Calculated properties

When a shorted capacitor of wurtzite Al0.67Sc0.33N (0001) between Ir-ended IrAl(001) electrodes (8 cation planes thick, ordered alloy with zigzag chains of the rarer cation, CsCl-type IrAl strained to fit the film, abrupt single-domain model, polarized from bottom to top, with one N moved from the film's outermost layer into the electrode at the bottom interface, one per 83 Å², neutral cell, planes counted from the interface that the polarization points away from) is calculated with r²SCAN+rVV10 (remark: not checked against measurements; the electrode is strained by up to 5.7%), the band shift ΔE in cation layer 7 (defective minus pristine, Fermi levels aligned) is -0.09 eV and the band shift ΔE in cation layer 8 (defective minus pristine, Fermi levels aligned) is -0.08 eV.